First-principles data

Zn4SeS3 (P-43m), interstitial Au, an ordered alloy | G0W0@r2SCAN + r2SCAN relaxation energies (remark: a lower state may be missing; spin-orbit coupling matters here, and is left out; less sure for a partly filled d or f shell; the host's gap may be too narrow; not converged with the cell's size; not checked against measurements) | (+/-) level relative to the valence band maximum: 2.90 eV
4H-SiC (P63mc), P on C's site next to interstitial C, on the quasi-cubic site of C, net spin 0 μB at charge +3 and 1 μB at charge +2, in a metastable form at charge +3 | DD-r2SCAN (remark: it has rearranged away from the named sites; the pair isn't bound at some charges) | (3+/2+) level relative to the valence band maximum: 0.45 eV | (3+/2+) level's depth below the conduction band minimum: 3.06 eV
sphalerite (zinc(II) sulfide), P_S center | hybrid DFT (HSE06) (remark: the host's gap may be too narrow; not checked against measurements) | (0/-) level relative to the valence band maximum: 0.98 eV | (0/-) level's depth below the conduction band minimum: 2.39 eV; vs lab value: ZnS (phase not stated): defect level above the valence band = 550 meV (for P, acceptor)
monoclinic HfO2 (P21/c), Sr on Hf's site next to interstitial H, in its lowest form at each charge | DFT (r2SCAN) (remark: the pair may not be bound; not checked against measurements) | (-/3-) level relative to the valence band maximum: 3.65 eV | ∂(ε(-1/-3) − E_VBM)/∂P: 15 meV/GPa | pressure coefficient of EC − ε(-1/-3): -10 meV/GPa
magnesium cadmium telluride (Mg3CdTe4) (P-43m, No. 215), Si_Te center, ordered alloy | DD-RSH-CAM (remark: spin-orbit coupling matters here, and is left out) | (4+/2+) level relative to the valence band maximum: 0.60 eV | (4+/2+) level's depth below the conduction band minimum: 2.76 eV | (2+/0) level relative to the valence band maximum: 1.16 eV | (2+/0) level's depth below the conduction band minimum: 2.20 eV | (0/-) level relative to the valence band maximum: 1.72 eV | (0/-) level's depth below the conduction band minimum: 1.64 eV
B4 zinc(II) oxide, Os_Zn center, charge-state-specific ground-state geometry | DD-r2SCAN (remark: not checked against measurements) | (3+/2+) level relative to the valence band maximum: 1.26 eV | ∂(ε(+3/+2) − E_VBM)/∂P: -38 meV/GPa | pressure coefficient of EC − ε(+3/+2): 53 meV/GPa
alpha-niobium dioxide, F_O center, Wyckoff position 16f, coordinated by 3 Nb at 2.08 Å on average | hybrid DFT (HSE06) (remark: a lower state may be missing; may be too shallow; this method missed its lab check) | (+/0) level relative to the valence band maximum: 1.16 eV | (+/0) level's depth below the conduction band minimum: 0.34 eV
indium aluminum nitride (InAl7N8) (Cm, No. 8), Mn_i center, ordered alloy | r2SCAN with HSE06 band edges (remark: a lower state may be missing; less sure for a partly filled d or f shell; a charge may not be stable; an unsure finite-size correction; the host's gap may be too narrow) | (4+/3+) level relative to the valence band maximum: 0.26 eV | (4+/3+) level's depth below the conduction band minimum: 4.27 eV
Pb2ZrTiO6 (PZT 50/50) (R3m, No. 160), Rh_Ti center | DD-RSH-CAM (remark: less sure for a partly filled d or f shell) | (4+/3+) level relative to the valence band maximum: 0.37 eV | (4+/3+) level's depth below the conduction band minimum: 4.05 eV | (3+/+) level relative to the valence band maximum: 0.51 eV | (3+/+) level's depth below the conduction band minimum: 3.91 eV
rutile GeO2 (P42/mnm), Tc on Ge's site, net spin 3 μB at charge 0 and 2 μB at charge -1 | HISS (remark: this method missed its lab check) | (0/-) level relative to the valence band maximum: 4.09 eV | (0/-) level's depth below the conduction band minimum: 0.95 eV
Hf on Mo's site beside an adatom of H in free-standing monolayer 2H-MoSe2 | r2SCAN+rVV10+SOC (remark: the same atoms are lower as another defect; such values missed their lab check) | (0/-) level relative to the valence band maximum: 0.49 eV | (0/-) level's depth below the conduction band minimum: 0.97 eV | ε(0/-1) − E_vac: -4.99 eV
ZB gallium(III) arsenide, V_As-S_As associate, spin state with total moment 0 μB for defect charge +2 and 1 μB for defect charge +1 | HISS (remark: one charge is never the lowest (negative U); the pair isn't bound at some charges; this method missed its lab check) | (2+/+) level relative to the valence band maximum: 0.79 eV | (2+/+) level's depth below the conduction band minimum: 0.93 eV